Computed values

homogeneous gas reaction TaCl₅ + CH₃ → TaCl₄ + CH₃Cl (abstraction route)
functional: ωB97X-D3(BJ)
Hirshfeld charge on the Ta in the first product: 0.54 e
C-Cl distance (new bond in the second product): 1.77 Å
C-Cl Mayer bond order (new bond in the second product): 0.97
Hirshfeld charge on the C in the second product: -0.08 e